First-principles data

Crystal	Space group	Functional	Absorption cross section per particle volume (C_abs/V) for a small sphere immersed in water, 400 to 700 nm [μm²/μm³]	Absorption cross section per particle volume (C_abs/V) for a small sphere immersed in water, 700 to 1350 nm [μm²/μm³]
Cu5Au6Ga	P2/m	DFT (r2SCAN)	28	1.6
V12Al3C8	P6_3/mcm, #193	DFT (r2SCAN)	12	4.5
ZrRh6Ga5	Cmmm, #65	DFT (r2SCAN)	12	5.5
Al3Si	Pm-3m, #221	DFT (r2SCAN)	2.7	0.71
ScCoBN	P4/nmm, #129	DFT (r2SCAN)	17	6.1
HfNbCN	R3m, #160	DFT (r2SCAN)	30	4.1
ullmannite-type PdSbSe	-	DFT (r2SCAN)	13	6.1
Mg4NiAu2	R-3m, #166	DFT (r2SCAN)	16	3.7
NbRuGe	P-62m, #189	DFT (r2SCAN)	9.9	3.7
Hf6PtZn5	Immm, #71	DFT (r2SCAN)	15	4.5
niobium gallium carbide (Nb2GaC)	R-3m, #166	DFT (r2SCAN)	12	6.5
Nb5W2	I4/mmm, #139	DFT (r2SCAN)	12	4.4
Sb5Se	Imm2, #44	r2SCAN+rVV10	8.6	1.7
InGa4Bi	F-43m	DFT (r2SCAN)	2.9	0.81
RhPt2Cu5	I4/mmm, #139	DFT (r2SCAN)	18	3.6
ZrAg5	C2/m	DFT (r2SCAN)	21	4.7